With SOGGA, we obtain for BaCaGe (Pnma) (remark: doubtful: it includes the strain energy of another functional's geometry) a formation energy of -0.59 eV per atom.